Calculated properties

C$_{14}$H$_{15}$NO$_{2}$ (space group P$\bar{1}$)
functional: r²SCAN+rVV10
elastic constant C$_{24}$: -1.9 GPa
elastic constant C$_{25}$: -1.5 GPa
elastic constant C$_{26}$: 2.1 GPa
elastic constant C$_{34}$: 4.8 GPa
elastic constant C$_{35}$: -3.2 GPa
elastic constant C$_{36}$: -1.3 GPa

Ca$_{3}$Ga$_{2}$Ge$_{2}$ (space group Immm)
functional: r2SCAN meta-GGA
elastic constant C$_{11}$: 139 GPa
elastic constant C$_{12}$: 17.4 GPa
elastic constant C$_{13}$: 25.4 GPa
elastic constant C$_{22}$: 91.6 GPa
elastic constant C$_{23}$: 23.2 GPa
elastic constant C$_{33}$: 120 GPa

NiSi$_{2}$Tb$_{3}$ (space group Pnma)
functional: r2SCAN meta-GGA
elastic constant C$_{11}$: 155 GPa
elastic constant C$_{12}$: 55.7 GPa
elastic constant C$_{13}$: 52.3 GPa
elastic constant C$_{22}$: 148 GPa
elastic constant C$_{23}$: 63.8 GPa
elastic constant C$_{33}$: 108 GPa

Ge$_{2}$Nb$_{2}$Ru$_{3}$ (space group R3m)
functional: r2SCAN meta-GGA
elastic constant C$_{11}$: 366 GPa
elastic constant C$_{12}$: 160 GPa
elastic constant C$_{13}$: 154 GPa
elastic constant C$_{33}$: 345 GPa
elastic constant C$_{44}$: 84.7 GPa
elastic constant C$_{14}$: -5.4 GPa

Gd$_{3}$InN (space group Pm$\bar{3}$m)
functional: r2SCAN meta-GGA
elastic constant C$_{11}$: 169 GPa
elastic constant C$_{12}$: 45.0 GPa
elastic constant C$_{44}$: 58.8 GPa

Al$_{3}$La$_{2}$Pd$_{2}$ (space group C2/m)
functional: r2SCAN meta-GGA
elastic constant C$_{44}$: 54.0 GPa
elastic constant C$_{55}$: 38.1 GPa
elastic constant C$_{66}$: 25.9 GPa
elastic constant C$_{15}$: -0.1 GPa
elastic constant C$_{25}$: -9.5 GPa
elastic constant C$_{35}$: 15.7 GPa

La$_{4}$O$_{11}$Rh$_{4}$ (space group Pm)
functional: r2SCAN meta-GGA
elastic constant C$_{46}$: -1.7 GPa

Sc$_{2}$Te$_{3}$ (space group Immm)
functional: r²SCAN+rVV10
elastic constant C$_{11}$: 89.1 GPa
elastic constant C$_{12}$: 16.9 GPa
elastic constant C$_{13}$: 20.3 GPa
elastic constant C$_{22}$: 124 GPa
elastic constant C$_{23}$: 16.4 GPa
elastic constant C$_{33}$: 52.5 GPa

C8H16CuN8Pt (space group P-1)
functional: r²SCAN+rVV10
elastic constant C$_{45}$: 1.4 GPa
elastic constant C$_{46}$: -0.2 GPa
elastic constant C$_{56}$: -2.0 GPa

S$_{6}$Sb$_{3}$Sc (space group P2$_{1}$/m)
functional: r²SCAN+rVV10
elastic constant C$_{11}$: 51.7 GPa
elastic constant C$_{12}$: 24.3 GPa
elastic constant C$_{13}$: 23.5 GPa
elastic constant C$_{22}$: 112 GPa
elastic constant C$_{23}$: 23.2 GPa
elastic constant C$_{33}$: 38.9 GPa

Sr2CdWO6 (space group P21/c)
functional: r2SCAN meta-GGA
elastic constant C$_{44}$: 67.4 GPa
elastic constant C$_{55}$: 59.5 GPa
elastic constant C$_{66}$: 52.3 GPa
elastic constant C$_{15}$: 1.8 GPa
elastic constant C$_{25}$: -7.2 GPa
elastic constant C$_{35}$: 9.8 GPa

AuCuTiZr (space group P4mm)
functional: r2SCAN meta-GGA
elastic constant C$_{11}$: 177 GPa
elastic constant C$_{12}$: 101 GPa
elastic constant C$_{13}$: 111 GPa
elastic constant C$_{33}$: 206 GPa
elastic constant C$_{44}$: 77.5 GPa
elastic constant C$_{66}$: 75.6 GPa

ZnIn2Te4 (space group P-42m)
functional: r²SCAN+rVV10
elastic constant C$_{11}$: 49.1 GPa
elastic constant C$_{12}$: 26.5 GPa
elastic constant C$_{13}$: 27.7 GPa
elastic constant C$_{33}$: 49.6 GPa
elastic constant C$_{44}$: 25.9 GPa
elastic constant C$_{66}$: 24.9 GPa

Ca$_{2}$N$_{2}$NiRh (space group Pmmm)
functional: r2SCAN meta-GGA
elastic constant C$_{44}$: 40.1 GPa
elastic constant C$_{55}$: 41.0 GPa
elastic constant C$_{66}$: 33.7 GPa

AsCoO$_{6}$Ru (space group P$\bar{3}$1c)
functional: r²SCAN+U
elastic constant C$_{11}$: 351 GPa
elastic constant C$_{12}$: 157 GPa
elastic constant C$_{13}$: 82.1 GPa
elastic constant C$_{33}$: 180 GPa
elastic constant C$_{44}$: 61.9 GPa
elastic constant C$_{15}$: -11.2 GPa

Ga5Al2 (space group C2/c)
functional: r2SCAN meta-GGA
elastic constant C$_{44}$: 26.4 GPa
elastic constant C$_{55}$: 11.6 GPa
elastic constant C$_{66}$: 21.9 GPa
elastic constant C$_{15}$: 11.3 GPa
elastic constant C$_{25}$: -5.8 GPa
elastic constant C$_{35}$: 4.8 GPa

Br$_{3}$Gd$_{2}$N (space group P$\bar{1}$)
functional: r²SCAN+rVV10
elastic constant C$_{11}$: 60.0 GPa
elastic constant C$_{12}$: 15.2 GPa
elastic constant C$_{13}$: 32.3 GPa
elastic constant C$_{22}$: 58.3 GPa
elastic constant C$_{23}$: 30.0 GPa
elastic constant C$_{33}$: 67.5 GPa

Y6As2PTe3 (space group C2/m)
functional: r²SCAN+rVV10
elastic constant C$_{11}$: 169 GPa
elastic constant C$_{12}$: 24.7 GPa
elastic constant C$_{13}$: 32.5 GPa
elastic constant C$_{22}$: 139 GPa
elastic constant C$_{23}$: 64.7 GPa
elastic constant C$_{33}$: 130 GPa

TbPd2Si (space group Pnma)
functional: r2SCAN meta-GGA
elastic constant C$_{11}$: 187 GPa
elastic constant C$_{12}$: 112 GPa
elastic constant C$_{13}$: 103 GPa
elastic constant C$_{22}$: 236 GPa
elastic constant C$_{23}$: 95.1 GPa
elastic constant C$_{33}$: 191 GPa

Ni$_{2}$ScY$_{2}$ (space group C2/m)
functional: r2SCAN meta-GGA
elastic constant C$_{46}$: -1.4 GPa

NaNbRb$_{2}$S$_{4}$ (space group P$\bar{1}$)
functional: r²SCAN+rVV10
elastic constant C$_{45}$: -1.1 GPa
elastic constant C$_{46}$: -1.6 GPa
elastic constant C$_{56}$: 0.0 GPa

AlB$_{8}$Nb$_{2}$Ta (space group P6/mmm)
functional: r2SCAN meta-GGA
elastic constant C$_{11}$: 588 GPa
elastic constant C$_{12}$: 66.0 GPa
elastic constant C$_{13}$: 158 GPa
elastic constant C$_{33}$: 402 GPa
elastic constant C$_{44}$: 123 GPa

C$_{8}$H$_{4}$O$_{4}$Sn (space group C2)
functional: r²SCAN+rVV10
elastic constant C$_{46}$: -2.0 GPa

Ba5YS6 (space group C2/m)
functional: r²SCAN+rVV10
elastic constant C$_{44}$: 40.7 GPa
elastic constant C$_{55}$: 41.1 GPa
elastic constant C$_{66}$: 31.1 GPa
elastic constant C$_{15}$: -13.3 GPa
elastic constant C$_{25}$: 14.7 GPa
elastic constant C$_{35}$: 0.3 GPa

Ni$_{2}$O$_{7}$V$_{2}$ (space group C2/m)
functional: r²SCAN+U
elastic constant C$_{44}$: 63.8 GPa
elastic constant C$_{55}$: 55.6 GPa
elastic constant C$_{66}$: 46.0 GPa
elastic constant C$_{15}$: 7.3 GPa
elastic constant C$_{25}$: 15.6 GPa
elastic constant C$_{35}$: -0.4 GPa

CGeMn$_{2}$Y (space group Cmcm)
functional: r2SCAN meta-GGA
elastic constant C$_{44}$: 65.5 GPa
elastic constant C$_{55}$: 91.5 GPa
elastic constant C$_{66}$: 70.5 GPa

PSc$_{2}$Sn (space group Cmcm)
functional: r2SCAN meta-GGA
elastic constant C$_{44}$: 34.8 GPa
elastic constant C$_{55}$: 79.9 GPa
elastic constant C$_{66}$: 44.7 GPa

CN$_{2}$OZr$_{4}$ (space group P2/m)
functional: r2SCAN meta-GGA
elastic constant C$_{44}$: 159 GPa
elastic constant C$_{55}$: 160 GPa
elastic constant C$_{66}$: 140 GPa
elastic constant C$_{15}$: -35.4 GPa
elastic constant C$_{25}$: 34.9 GPa
elastic constant C$_{35}$: 1.0 GPa

As$_{2}$BaCu$_{2}$Sr (space group P$\bar{3}$m1)
functional: r2SCAN meta-GGA
elastic constant C$_{11}$: 133 GPa
elastic constant C$_{12}$: 31.6 GPa
elastic constant C$_{13}$: 33.2 GPa
elastic constant C$_{33}$: 92.6 GPa
elastic constant C$_{44}$: 37.4 GPa
elastic constant C$_{14}$: 3.9 GPa

O$_{7}$V$_{2}$Y$_{2}$ (space group P$\bar{1}$)
functional: r²SCAN+U
elastic constant C$_{11}$: 163 GPa
elastic constant C$_{12}$: 95.3 GPa
elastic constant C$_{13}$: 89.0 GPa
elastic constant C$_{22}$: 196 GPa
elastic constant C$_{23}$: 78.0 GPa
elastic constant C$_{33}$: 163 GPa

Bi$_{3}$SbTe$_{2}$ (space group C2/c)
functional: r²SCAN+rVV10
remark: elastically unstable
elastic constant C$_{44}$: 32.5 GPa
elastic constant C$_{55}$: 32.2 GPa
elastic constant C$_{66}$: 15.0 GPa
elastic constant C$_{15}$: -19.1 GPa
elastic constant C$_{25}$: 21.1 GPa
elastic constant C$_{35}$: 0.0 GPa

Ca2AuP (space group Fm-3m)
functional: r2SCAN meta-GGA
elastic constant C$_{11}$: 136 GPa
elastic constant C$_{12}$: 20.8 GPa
elastic constant C$_{44}$: 22.9 GPa